Li3LaCSe in P3m1; AM05; mh* (harmonic average over directions) 1.123 m_e
CsKH2F4 in I422; PBEsol; mh* (harmonic average over directions) 2.914 m_e
Pb4SnSeTeS3 in Imm2; PBE (remark: doubtful: the gap is so narrow that the bands may be inverted); mh* (harmonic average over directions) 0.125 m_e
ZrSn2S6 in C2/m, sheet, 1 layer; PBE+D3(BJ); mh* (harmonic average over directions) 0.349 m_e
Cu1 In1 O8 W2 in C2/c, monoclinic; r2SCAN; mh* (harmonic average over directions) 1.968 m_e
Mo1 S1 Se1 in P6_3mc, hexagonal, 2D form, 1 layer; PBE+D3(BJ); mh* (harmonic average over directions) 0.676 m_e
ordered In0.5Ga0.5Se in P-3m1, trigonal; LDA; mh* (harmonic average over directions) 0.115 m_e; Voigt–Reuss–Hill shear modulus 16.15 GPa; Hill-averaged Young's modulus 41.07 GPa; elastic constant C11 83.13 GPa; elastic constant C12 25.21 GPa
As1 Ga6 P3 Sb2 in Pm, monoclinic; r2SCAN; mh* (harmonic average over directions) 0.141 m_e; enthalpy of mixing ΔH_mix from the Pm end members Ga2PAs and Ga2PSb 15.55 meV atom⁻¹
Cd1 Cl6 Ge1, 2D form; PBEsol (remark: doubtful); mh* (harmonic average over directions) 2.414 m_e
Be4Zn6SeS3Te6 in Pm; revPBE; mh* (harmonic average over directions) 0.290 m_e
Cl6 Mg2 Zn1 in C2/m, monoclinic; PBE+D3(BJ); mh* (harmonic average over directions) 1.487 m_e
O4 Sn3 Zn1 in Pmm2, orthorhombic, 2D form, 2 layers; LDA; mh* (harmonic average over directions) 0.719 m_e
Al5 As2 Ga1 P1 Sb3 in Pm, monoclinic; PBE; mh* (harmonic average over directions) 0.160 m_e; enthalpy of mixing ΔH_mix from the Pm end members GaAl5PAs5 and GaAl5PSb5 26.80 meV atom⁻¹
Cd1 S4 Se1 Zn4 in Cm, monoclinic; PBE; mh* (harmonic average over directions) 0.359 m_e; enthalpy of mixing ΔH_mix from the Imm2 end members Cd5S4Se and Zn5S4Se 7.935 meV atom⁻¹
In2GaAl9N12 in P31m; PBEsol; mh* (harmonic average over directions) 0.680 m_e; enthalpy of mixing ΔH_mix from the P3m1 end members GaAl3N4 and InAl3N4 -3.216 meV atom⁻¹
Mg4CdO5 in Immm; PBE+D3; mh* (harmonic average over directions) 1.868 m_e